Calculated properties

a photodiode's simulation (drift-diffusion, with HSE06's gap and carriers and r²SCAN+rVV10's spectrum) gives rhombohedral C60 polymer (carbon) a photodiode bandwidth of 34.30 GHz, a bandwidth-efficiency product of 0.066 GHz, a saturation current density of 7772.1 A/cm² and a quantum efficiency at 850 nm of 0.00 %.
a photodiode's simulation (drift-diffusion, with HSE06's gap and AMSET on r²SCAN's bands) gives Ag$_2$BiO$_3$ in #34 a photodiode bandwidth of 0.63 GHz, a bandwidth-efficiency product of 0.63 GHz, a saturation current density of 53.5 A/cm² and a quantum efficiency at 193 nm of 100 %.